Q: What does LAK give for SbVAs2Br2 (space group P-6m2)?
A: The density of electronic states g(E) within roughly 0.2 eV on either side of the Fermi level is 0.344 states/eV per atom, the spin polarisation near the Fermi level is 43.22 % and the highest spin moment of any atom is 0.903 μB.